Crystal & Symmetry & System & Theory & Remark & Mo–O stretching force constant for the 3 nearest O neighbors [eV/Å²] & Mo–O stretching force constant for the 4th nearest O atom [eV/Å²] & Mo–O stretching force constant for the 5th nearest O atom [eV/Å²] \\
\hline
wurtzite ZnO & P63mc & Mo on Zn's site, charge +2, 2 unpaired electrons & r2SCAN & rough, as an atom is too loosely held to be harmonic; its structure depends on the supercell's size & 16.3 & 5.6 & 2.0 \\